Simulation summary

Crystal; Symmetry; Method; Remark; Enthalpy of formation [eV atom⁻¹]
Hg₅SnSe₄Te₂; #25; DFT (PBEsol); -; 0.00
RuCoCu₂Al₆; #156; DFT (LDA); doubtful: it includes the strain energy of another functional's geometry; -0.41
Rh₂B₃; #194; MS-B86bl; -; -0.13
CaLaInSn; #38; DFT (r2SCAN); -; -0.76
SrNiTeO₆; #149; hybrid DFT (HSE06); -; -1.53
ZrSnS2Se2; Cm; DFT (r2SCAN); -; -1.01
Ru₇Al; #187; MACE-MPA-0 (machine-learned potential); -; -0.09
NaSrSnNbO6; F-43m; RPA@r²SCAN; -; -2.59
CdAl2GeO6; P-3m1; RPA@r²SCAN; -; -2.25
W5Cu; P4/mmm; hybrid DFT (HSE06); -; 0.28
CuCPS; Cm; DFT (r2SCAN); -; 0.42
L12 Cu₃Ag; #221; DFT (r2SCAN); -; 0.09
YWO4; Cmmm; DFT (LDA); doubtful: it includes the strain energy of another functional's geometry; -2.97
MgAu₂Ga; #225; MS1; -; -0.46
Cr₃Pt; #221; rMS-RPBEl; -; 0.11
PdNi₃Au₃In₃; #156; SevenNet-l3i5 (machine-learned potential); -; -0.14
Pt₈Li; #139; r²SCAN+rVV10; -; -0.19
CoCuAs; #216; optPBE-vdW; -; 0.10
Rh₃CoCu₆Al₂; #8; DFT (r2SCAN); -; -0.26
TaPbSe2; P63/mmc; r²SCAN+SOC; -; -0.76
Mg₃Al₂O₆; #160; DFT (r2SCAN); -; -2.99
Hg₅ZnS₂Te₄; #156; DFT (PBEsol); -; -0.18
CaMgCu2Sb2; P-3m1; r²SCAN+D3(BJ); doubtful: it includes the strain energy of another functional's geometry; -0.52
TaIrCo₆; #123; DFT (LDA); doubtful: it includes the strain energy of another functional's geometry; -0.10
Pd₅CdSb; #123; BEEF-vdW; -; -0.37
Bi₄SSe₃Te₂; #160; vdW-DF-cx; doubtful: it includes the strain energy of another functional's geometry; -0.35
LuPt₂Al; #225; DFT (r2SCAN); -; -1.13
GeCO4; I-4; hybrid DFT (HSE06); -; -1.38
Al₃B₃N₄Sb₂; #156; LAK; doubtful: it includes the strain energy of another functional's geometry; -0.21
Sr₂GeO₄ (strontium orthogermanate); #14; SevenNet-0 (machine-learned potential); -; -2.56
V₄Nb₂MoWSe₁₆; #38; rVV10; -; -0.65
Nb₅WC₃N₃; #156; DFT (PBEsol); -; -0.77